- MoSSe/BP bilayer (MoSSe as S-Mo-Se from the bottom, BP uppermost) in AbA Ca stacking, stacking order: bottom → top, anions: uppercase, in-plane lattices: strained to match: rev-vdW-DF2 (remark: not checked against measurements; sensitive to the choice of valence shells) energy referenced to the AbA Bc stacking configuration 45.46 meV per unit cell, spacing of the atomic planes bounding the van der Waals gap 3.649 Å